Calculated properties

* interphase-boundary diffusion of F along coincidence-matched Cu(111)/β-Si3N4(0001), 9:1 supercell match, relative rotation 0°, with the strain (-0.3% and -0.3%) applied to Si3N4: DFT (r2SCAN) (remark: this method missed its lab check; an idealized interface) E_seg relative to the most stable bulk Cu site (negative = bound) -2.51 eV
* O diffusion within the Σ5 symmetric tilt grain boundary with (210) boundary plane and [001] tilt axis in fcc Cu: RPBE (remark: the same calculation in r2SCAN missed its lab check) E_seg relative to the most stable bulk Cu site (negative = bound) -0.99 eV